DFT results

aqueous conversion of [Ce(SO4)2(OH)(H2O)3]⁻ (distorted dodecahedral, singlet, ligand bound by 4 sulfuryl O) to [Ce(SO4)2(OH)(H2O)4]⁻ (capped square antiprismatic, singlet, ligand bound by 4 sulfuryl O), balanced by liquid water; ligand, in any protonation state: sulfate by ωB97M-V/SMD//B3LYP-D4 with no outer waters (remark: not checked against measurements) -> ΔG⦵ at 25 °C 12.9 kJ/mol
hydroxylated monoclinic ZrO2 (-111) surface with a bridging OH density of 4.5 nm⁻², reaction [C4H9O]* + Ru(tmm)(CO)3 → [C4H9O]Ru(tmm)(CO)2* + CO (Ru(tmm)(CO)3 = tricarbonyl(trimethylenemethane)ruthenium) at a full inhibitor layer of butanal (bound by butanal + H* → C4H9O*; 3.0 per nm²), 1.33 nm² cell, gas at 10 Pa by transition-state theory on ωB97M-V//r2SCAN+rVV10 (remark: not checked against measurements; an unconfirmed saddle; the separated products may be too high; with estimated vibrations) -> log₁₀ of the net reaction rate per surface site (s⁻¹) at 150 °C, side reactions ignored -14.8, log₁₀ of the net reaction rate per surface site (s⁻¹) at 250 °C, side reactions ignored -12.0, log₁₀ of the net reaction rate per surface site (s⁻¹) at 350 °C, side reactions ignored -10.2
bare α-Al2O3(0001), surface Al atom (bonded to 3 O, and to Cl of the adsorbate; 0.7 Å above the adsorbate-free surface's top heavy atom; one of 2 alike) beside reacted BCl3 (split into BCl2 (on Al and O) and Cl (on Al)), coverage 0.73 per nm² by r2SCAN on r2SCAN+rVV10 geometries (remark: other products may be lower) -> Al Bader charge (ground state) 2.47 e, Bader charge on core-ionised Al, counting the hole's positive charge 2.88 e, max–min spread in initial-state Al 2p3/2 chemical shifts among like atoms 0.28 eV
single Nb adatom on suspended graphene containing a H-passivated divacancy, one H on each of its 4 edge atoms by HSE06+rVV10 on r2SCAN+rVV10 geometries (remark: the same calculation in r2SCAN+rVV10 missed its lab check; a lower state that displaces an atom of the sheet isn't counted) -> E_b at the lowest-energy site, relative to the free atom (positive = bound) 3.02 eV, relative energy of the deepest site (zero: adatom on pristine sheet) -1.82 eV
F_i defect in amorphous In-Ga oxide, cation ratio In:Ga = 3:1, at a site where it rests at charge -1 as a fluoride ion, with F bonded to Ga at 2.02 Å, In at 2.22 Å, Ga at 2.33 Å, Fermi level at the conduction band minimum, against ½F2 by DD-PBE0 (remark: a learned potential made the glass; not checked against measurements; one site in one model) -> ΔE_f (charge -1) -2.51 eV
H transfer from adsorbed cyclo[CH2CH2CH2CHCHCH] to the Rh(211) surface to form adsorbed chd, chd: 1,3-cyclohexadiene by RPBE//rev-vdW-DF2 (remark: not checked against measurements) -> energy change of the surface reaction, each species adsorbed on its own -0.14 eV
CH3CH(CH2)CH3 ligand transfer from adsorbed Ti(CH3CH(CH2)CH3)F3 to the Al-terminated γ-TiAl(110) surface to leave adsorbed TiF3 by rev-vdW-DF2 -> Ti-C bond length in the transition state (breaking bond) 3.69 Å, modulus of the imaginary harmonic frequency of the transition structure on a rigid slab 112 1/cm, net Bader charge on the adsorbate in the activated complex -2.29 e, ΔE_ZPE‡ for the forward reaction -0.08 eV
SiHCH3* → CH3* + SiH* reaction on silicon-terminated IrSi(011) (axes b < a < c) by RPBE//rev-vdW-DF2 -> activation barrier relative to the adsorbed reactant 0.88 eV
gas-phase dissociation Si(NMe2)2(NEtMe) → Si(NMe2)2 + NEtMe by ωB97M-V//ωB97X-D3(BJ) (remark: not checked against measurements) -> energy required to break the bond at T = 0 K 1.86 eV
V_O near the a-SiO2/a-InGaZnO4 interface, model 2, 5.3 Å into the amorphous SiO2 from interface 2, total charge +1, reaction: among the atoms of Si-H-Si, a step that breaks O-Si and Si-H and forms Si-Si and O-H by r²SCAN (remark: one path at one site in one model; a more direct path may be much lower; an end point may not be fully relaxed; may include a change elsewhere in the stack; more than one step, with one saddle converged; the products have a lower arrangement; not checked against measurements) -> backward barrier 1.34 eV
formation of surface-bound C6H6 and O from adsorbed cyclo[CH(O)CHCHCHCHCH] on Mo(110) by rev-vdW-DF2 -> O-C bond length in the transition state (breaking bond) 1.70 Å, modulus of the imaginary harmonic frequency of the transition structure on a rigid slab 385 1/cm, net Bader charge on the adsorbate in the activated complex -1.82 e, ΔE_ZPE‡ for the forward reaction -0.05 eV
clean Ru(0001), reaction [C4H9S]* + AlMe3 → Me* + [C4H9S]AlMe2* (AlMe3 = trimethylaluminium) at a full inhibitor layer of butanethiol (bound by BuSH → C4H9S* + ½ H2; 5.7 per nm²), less one molecule per cell,, 1.57 nm² cell, gas at 10 Pa by transition-state theory on rev-vdW-DF2//r2SCAN+rVV10 (remark: not checked against measurements; from a constrained structure, not a true saddle; the top may be a constrained point on the way into the layer; with estimated vibrations) -> log10 k_fwd (k_fwd in s⁻¹, adsorbed reactant) at 250 °C 8.5
aqueous H2S2O3, singlet, protonated at S and sulfuryl O; ligand, in any protonation state: thiosulfate by ωB97M-V/SMD//B3LYP-D4 with no outer waters -> IAO partial charge of the most negatively charged donor atom -0.96 e, charge of the most positive hydrogen atom in the intrinsic atomic orbital basis 0.454 e
SnFBr⁺ + Br + 2e⁻ channel in electron ionization of gaseous SnFBr2 by ωB97M-V//ωB97X-D3(BJ) (remark: not checked against measurements) -> 0 K thermochemical limit for the reaction 11.31 eV
wurtzite GaN alloyed with Sc at 33.3% of the cation sites, (0001) film at -2% biaxial strain, one quasi-random Ga32Sc16N48 cell, single domain by GGA-PBEsol (remark: the same calculation in r2SCAN+rVV10 missed its lab check) -> clamped-film piezoelectric coefficient d33,f along the film normal 3.86 pm/V
gas-phase addition pathway from RuOF4 + H2O to Ru(OH)2F4 by ωB97X-D3(BJ) (remark: spin-contaminated) -> entropy of the singlet transition state relative to the separated reactants at 298 K and 1 bar -141.4 J/(mol K), ZPE correction to the singlet barrier height measured from the isolated reactants -1.7 kJ/mol